Simulation summary

Formula; Case; Functional; Remark; Lowest-formation-energy charge state across the whole amorphous InGaZn4O7 band gap [e]
interstitial F near the a-HfO2/a-InGaZn4O7 interface; 1.9 Å into the amorphous InGaZn4O7 from interface 1, bonded to 2 Zn at charge -1; r2SCAN meta-GGA; "one site in one model; shallow levels aren't counted; includes a wider rearrangement of the stack; the defect moves or rebonds away from this site"; -1